At the DFT (r2SCAN) level, LaCu4Zn2 intermetallic (I4/mmm) shows a V/N of 15 Å3/atom.

At the DFT (LDA) level, HfBaAs2O8 (P-3) shows a calculated minimum direct energy gap of 4.155 eV.

At the DFT (LDA) level, NbIrTiAl (F-43m) (remark: not the ground state; doubtful) shows a softest optical mode frequency at q = 0 (negative if unstable) of 144.6 1/cm.

When Ni2GeO4 (Fd-3m) is measured, the ordered moment is 2.2 μB (spinel, for Ni, neutron diffraction). At the DFT (PBEsol) level, Ni2GeO4 (nickel germanate) (Fd-3m) shows a maximum local spin moment of 1.562 μB.

According to hybrid DFT (HSE06), IrMoGeSi (P4mm) has a V/N of 14 Å3/atom.

According to DFT (PBEsol), Ga3AlAs4 (P3m1) has a V/N of 23 Å3/atom.

According to hybrid DFT (HSE06), thallium cadmium bismuth chloride (TlCdBiCl6) (P312) has a calculated minimum direct energy gap of 4.554 eV.

According to DFT (r2SCAN), TlAgNa2Br5Cl (P1) has an E_f of -1.2 eV atom⁻¹.

According to hybrid DFT (HSE06), BiCuMgK3O6 (C2) has a V/N of 14 Å3/atom.

According to r2SCAN+rVV10, lanthanum aluminum telluride (La2AlTe) (P4/mmm) (with the lattice vectors of La2GaTe) has an average DOS within approximately ±0.2 eV of the Fermi level of 0.761 states/eV per atom and a mean carrier speed at the Fermi energy of 3.417 10⁵ m/s.

According to PET-OMat-S (machine-learned potential), silver bismuth sulfide (AgBi3S6) (P-1) (+1.6% strain along [010], no Poisson relaxation) has a softest optical mode frequency at q = 0 (negative if unstable) of 27.00 1/cm.

At the hybrid DFT (HSE06) level, Nb5Ag (Cmmm) (+1.5% uniaxial strain along [100]) shows a softest optical mode frequency at q = 0 (negative if unstable) of 92.13 1/cm.

In the lab, unstrained Zn2GeO4 (R-3) shows a band gap of 4.68 eV. At the vdW-DF level, Zn2GeO4 (zinc germanate) (I-42m) (with the lattice vectors of Zn2SiO4) shows a calculated minimum direct energy gap of 2.335 eV.

At the WC level, ordered Sn0.5Ge0.25Si0.25O2 (Cmmm) shows a conduction-band effective mass of 0.23 m0.

At the vdW-DF-C09 level, Zr2NiPb (P21/m) (remark: doubtful: it includes the strain energy of another functional's geometry) shows an E_f of -0.2 eV atom⁻¹.

According to PET-OMat-S (machine-learned potential), ScGaN2 (R-3m) (remark: without LO-TO splitting) has a maximum zone-center phonon frequency (no LO-TO splitting) of 615 1/cm.

According to PET-OMat-S (machine-learned potential), barium calcium selenide (Ba2CaSe3) (P-3m1) (remark: without LO-TO splitting) has a maximum zone-center phonon frequency (no LO-TO splitting) of 204 1/cm.

According to DFT (r2SCAN), D03 Fe3Ge (-1.2% axial strain in the [111] direction) has a softest optical mode frequency at q = 0 (negative if unstable) of 193.7 1/cm.

According to DFT (PBEsol), A15 PdTi3 has a bulk elastic modulus of 151 GPa.

Experiment gives unstrained GeBi2Te4 (R-3m) a band gap of 0.2 eV (0 K). At the r2SCAN+rVV10 level, GeBi2Te4 (R-3m) (+0.75% axial strain in the [1-100] direction) shows a calculated band-gap energy of 0.8 eV.

At the hybrid DFT (HSE06) level, wurtzite-derived Mg2PN3 shows an E_f of -1.1 eV atom⁻¹.

According to DFT (r2SCAN), ordered Mg0.5Zn0.25Cd0.25Se (Cm) has a softest optical mode frequency at q = 0 (negative if unstable) of 45.09 1/cm, a ⟨ε∞⟩ of 5.203 and a n_avg (long-wavelength limit, mean over directions) of 2.281.

At the PET-OMat-S (machine-learned potential) level, YZrIr2Al (I-4m2) (+1.2% uniaxial strain along [001]) (remark: without LO-TO splitting) shows a maximum zone-center phonon frequency (no LO-TO splitting) of 334 1/cm.

According to DFT (PBEsol), TiV2Ir intermetallic (F-43m) has an average DOS within approximately ±0.2 eV of the Fermi level of 0.714 states/eV per atom, a mean carrier speed at the Fermi energy of 3.808 10⁵ m/s, a G_Hill of 88.43 GPa, a modulus of elasticity (Hill average) of 235.3 GPa, a c11 of 384.5 GPa and a c12 of 155.1 GPa.

According to hybrid DFT (HSE06), Cu2MnI4 (I-42m) (on the lattice of Cu2CoI4) has a net spin moment of 0.0 μB/atom.

According to rVV10, MoPd intermetallic (Pmma) has a V/N of 16 Å3/atom.

According to GAM, LaTiNi2 intermetallic (Amm2) has a V/N of 19 Å3/atom.

According to DFT (PBEsol), Nb3Mo4 intermetallic (R-3m) has a bulk resistivity at room temperature of 5 uOhm cm.

At the WC level, InAl4As3Bi2 (Imm2) (on the lattice of InAl4As3Sb2) shows a calculated band-gap energy of 0.3 eV.

According to PBEsol+DMFT, Fe5Sn intermetallic (P-3m1) has a maximum PM-phase persistent d-shell moment of 2.365 μB and a maximum equal-time d-shell moment of 2.638 μB.

At the BEEF-vdW level, Sr2CaBN3 (P4/mmm) shows an E_f of -1.0 eV atom⁻¹.

Experiment gives TiAl (L1_0, P4/mmm) a density of 3.89 g/cm³. Experiment gives TiAl (tetragonal P4/mmm) a = 2.831, c = 4.067 Å (phase in multiphase Ta-doped Ti-Al alloy, XRD Rietveld refinement). At the DFT (r2SCAN) level, γ-TiAl (P4/mmm) shows a unit cell dimension a of 2.815 Å, a c-axis lattice parameter of 4.054 Å, a calculated density of 3.870 g/cm³, a mean NN distance of 2.815 Å, a distance from aluminum to the closest atom in its first coordination shell of 2.815 Å and a maximum distance from Al to its first-shell neighbors of 2.841 Å.